In2AuAlSb2P2 [P1] / optB86b-vdW (remark: doubtful: it includes the strain energy of another functional's geometry) / formation energy -0.08 eV per atom
TaRuCu [I4mm] / r²SCAN+SOC / formation energy -0.21 eV per atom
SrBiAsO₆ [P312] / LDA / formation energy -1.85 eV per atom
IrAg₂Cu₃ [P2/m] / BLYP / formation energy 0.16 eV per atom
Ag₃Pd [Pm-3m] / PBEsol / formation energy -0.05 eV per atom
CaInAlCl₆ [P312] / PBEsol / formation energy -1.70 eV per atom
C40 VSi2 [P6222] / PET-MAD-S 1.6 (machine-learned potential) / formation energy -0.46 eV per atom [lab value: formation enthalpy = -125.52 kJ/mol, or -0.43364 eV/atom (298 K)]
MgTiRhIn [F-43m] / PET-OMat-S+D3(BJ) (machine-learned potential) / formation energy -0.41 eV per atom
NaK₂I₃ [I4/mmm] / BLYP+SOC (remark: doubtful: it includes the strain energy of another functional's geometry) / formation energy -1.50 eV per atom
half-Heusler ZrRuTe / PBEsol / formation energy -0.73 eV per atom
rock-salt scandium monoselenide [Fm-3m] / MS-PBEl / formation energy -1.58 eV per atom
Se₂O [C2] / r²SCAN+D4 (remark: doubtful: it relaxed to a cell whose proportions differ from the given one's by over 8%) / formation energy -0.16 eV per atom
Cd₃MgS₂Te₂ [R3m] / PET-OMAD-S (machine-learned potential) / formation energy -0.60 eV per atom
TiCu₃ [Pm-3m] / r²SCAN / formation energy 0.12 eV per atom
MoHgInF6 [P312] / mBEEF / formation energy -2.16 eV per atom
Ti3ZnN [P63/mmc] / r²SCAN / formation energy -0.91 eV per atom
Ca₂LaTaSe₆ [R-3] / optB86b-vdW (remark: doubtful: it includes the strain energy of another functional's geometry) / formation energy -1.45 eV per atom
TaNb5As2P4 [Imm2] / r²SCAN+SOC / formation energy -0.98 eV per atom
V2Pt3 [I4/mmm] / r²SCAN / formation energy -0.60 eV per atom
In₂AlGa₃As₆ [P1] / SOGGA11 / formation energy -0.28 eV per atom
GeSiC₃ [R-3m] / rVV10 / formation energy 0.44 eV per atom
PdIn2 [I4/mcm] / LDA / formation energy -0.43 eV per atom
K₅Li₃O₄ [P-43m] / r²SCAN / formation energy -1.17 eV per atom
RbHgP [P4/nmm] / PBEsol / formation energy -0.17 eV per atom
HfMo2Se2Te4 [P-6m2] / r²SCAN (remark: doubtful: it includes the strain energy of another functional's geometry) / formation energy -0.64 eV per atom
MgSnCl6 [R-3] / LDA (remark: doubtful: it includes the strain energy of another functional's geometry) / formation energy -1.43 eV per atom
Zr₄PdAg [Cmmm] / SevenNet-l3i5 (machine-learned potential) / formation energy -0.28 eV per atom
SrCa₃Cu [Pm-3m] / PBEsol / formation energy 0.01 eV per atom
Ta₂TiNi [P4mm] / r²SCAN / formation energy -0.10 eV per atom
K₃RbBeAs₂ [R3m] / SevenNet-0 (machine-learned potential) / formation energy -0.41 eV per atom
Ba₂Al₄Si₃Ge [P-4m2] / HSE06 / formation energy -0.28 eV per atom
Al₈P₇As [P3m1] / PET-OMat-S (machine-learned potential) / formation energy -0.60 eV per atom